First-principles data

a Si dangling bond (backed by two C and one N) near the interface of nitrided SiO2 on 4H-SiC(11-20), 0.6 Å into the 4H-SiC from interface 1, total charge 0, reaction: Si-F + H2O → Si-OH + HF by HISS + transition-state theory with a kT/h prefactor (remark: one path at one site in one model; an end point may not be fully relaxed; more than one step, with one saddle converged; the path dips below its start; the reactants have a lower arrangement; not checked against measurements) => log10 of the zero-point-corrected forward rate per second (at 125 °C) -1.2, log10 of the zero-point-corrected forward rate per second (at 400 °C) 4.8
N DB (backed by 2 Si) near the Si(110)/nitrided SiO2 interface, 0.3 Å into the amorphous SiO2 from interface 2, total charge 0, reaction: N• + H2 → N-H + H by RPBE + transition-state theory with a kT/h prefactor (remark: one path at one site in one model; the released atom ends up bonded, not free; not checked against measurements) => log10 of the zero-point-corrected forward rate per second (at 125 °C) 5.0, log10 of the zero-point-corrected forward rate per second (at 400 °C) 8.5, log10 of the zero-point-corrected reverse rate per second (at 125 °C) -5.8, log10 of the zero-point-corrected reverse rate per second (at 400 °C) 2.1
Si dangling bond back-bonded to three O atoms near the interface of SiO2 on Si0.75Ge0.25(001) strained to Si, 3.6 Å into the amorphous SiO2 from interface 2, total charge 0, reaction: Si• + H2 → Si-H + H by r²SCAN + transition-state theory with a kT/h prefactor (remark: one path at one site in one model; the same calculation in HSE06 missed its lab check) => log10 of the zero-point-corrected forward rate per second (at 125 °C) 8.4, log10 of the zero-point-corrected forward rate per second (at 400 °C) 10.5